NaPO3 (P-1, No. 2), nitrogen on the oxygen site (N_O), Wyckoff position 2i (0.13, 0.91, 0.24) by r2SCAN with HSE06 band edges (remark: further charges may be stable) → PL FWHM (300 K, electron capture, initial charge 0) 0.86 eV
SrBiO2Br (Cmcm, No. 63), tin on the bismuth site (Sn_Bi) by r2SCAN with HSE06 band edges → PL FWHM (300 K, electron capture, initial charge 0) 0.62 eV
BaTe4O9 (C2/c), interstitial Ba by r2SCAN with HSE06 band edges (remark: further charges may be stable) → spectral width of the emission at T = 300 K (h⁺ capture, initial q = +1) 0.72 eV
RbDyO2 (R-3m, No. 166), nitrogen on the oxygen site (N_O) by r2SCAN with HSE06 band edges → PL FWHM (300 K, electron capture, initial charge 0) 0.57 eV